First-principles data

Calculations on Ta on C's site in 4H-SiC (P63mc) (4H polytype, quasi-cubic (k) C site, charge +3, Ta relaxed off the site, like an interstitial beside a vacancy, no free-carrier scattering, averaged over directions) with HSE06 (partly with r²SCAN force constants) + T-matrix and Boltzmann transport (remark: the same calculation in r2SCAN missed its lab check on dopants that give free carriers; the defect's scattering is probably a little low; from a small supercell, whose images affect the defect strongly) yield a threshold defect concentration (lowering the lattice thermal conductivity at 300 K by 10%) of 6e+17 cm⁻³ and a threshold defect concentration (lowering the lattice thermal conductivity at 300 K by 50%) of 1.3e+19 cm⁻³.

With r²SCAN + T-matrix and Boltzmann transport, we obtain for Cd on In's site in bixbyite In2O3 (Ia-3) (C2-symmetric In site, charge -1, no free-carrier scattering) (remark: this method missed its lab check on dopants that give free carriers; the defect's scattering is probably a little low) a threshold defect concentration (lowering the lattice thermal conductivity at 300 K by 10%) of 3.2e+20 cm⁻³.

Calculations on C on Al's site in α-Al2O3 (R-3c) (charge -1, no free-carrier scattering, averaged over directions) with HSE06 (partly with r²SCAN force constants) + T-matrix and Boltzmann transport (remark: the same calculation in r2SCAN missed its lab check on dopants that give free carriers; the defect's scattering is probably a little low) yield a threshold defect concentration (lowering the lattice thermal conductivity at 300 K by 10%) of 2.9e+19 cm⁻³ and a threshold defect concentration (lowering the lattice thermal conductivity at 300 K by 50%) of 4.9e+20 cm⁻³.

Calculations on an interstitial lithium atom in carbon (Fd-3m, No. 227) (neutral charge state with 1 unpaired electron) with r²SCAN + T-matrix and Boltzmann transport (remark: this method missed its lab check; leaves out scattering by the defect's spin or reorientation) yield a threshold defect concentration (lowering the lattice thermal conductivity at 300 K by 10%) of 3.9e+18 cm⁻³ and a threshold defect concentration (lowering the lattice thermal conductivity at 300 K by 50%) of 6e+19 cm⁻³.

With PBEsol (partly with r²SCAN force constants) + T-matrix and Boltzmann transport, we obtain for an interstitial chlorine atom in wurtzite gallium(III) nitride (defects of charge +1, no scattering by free electrons or holes, mean over crystal directions) (remark: the same calculation in r2SCAN missed its lab check on dopants that give free carriers; the defect's scattering is probably a little low) a threshold defect concentration (lowering the lattice thermal conductivity at 300 K by 10%) of 2.3e+18 cm⁻³ and a threshold defect concentration (lowering the lattice thermal conductivity at 300 K by 50%) of 3.6e+19 cm⁻³.